Calculated properties

When N substituting for C in MgCu2ZrC2 (P4/mmm) (25% N) is calculated with DFT (PBE), the lattice constant a is 4.592 Å, the lattice constant c is 3.784 Å, the mean distance from the doped site to its 2 nearest neighbours is 1.914 Å and the change in volume per atom is -1.293 %.